At the PBE level, CsTmCoS3 in Cmcm shows a lattice parameter a of 3.926 Å, a b of 15.63 Å and a lattice constant c of 10.38 Å.

At the PBE level, ordered CdSe0.4Te0.6 in #160 shows an average volume per atom of 34 Å³/atom.